Density: theory against experiment

GdCrO3 (Pnma): calculated: BEEF-vdW 7.4 g/cm³; DFT (r2SCAN) 7.67 g/cm³; DFT-PBE 7.55 g/cm³ | measured: 7.662 g/cm³ (perovskite, from unit-cell volume)
Ca2UO5 (P21/c): calculated: DFT-PBEsol 5.76 g/cm³; HSEsol 5.83 g/cm³; DFT (r2SCAN) 5.67 g/cm³ | measured: 5.55 g/cm³ (294.65 K)
Tm2S3 (Pnma): calculated: DFT (r2SCAN) 7 g/cm³; hybrid DFT (HSE06) 7.02 g/cm³; r²SCANh 7.02 g/cm³ | measured: 6.83 g/cm³ (III, Sb2S3 type, single crystal, directly measured density)
MnP-type RuP: calculated: hybrid DFT (HSE06) 8.29 g/cm³; DFT-PBEsol 8.339 g/cm³; DFT-PBE 8.07 g/cm³ | measured: 8.194 g/cm³ (x-ray)